Computed values

According to r2SCAN meta-GGA, AlZn3 (R-3m) (biaxial ε_∥ = -3%, (0001) plane) (remark: doubtful: the k-mesh, or the interpolation on it, may be too coarse) has a lattice strain Δd/d_0 of the (0001) planes of 6.000 %.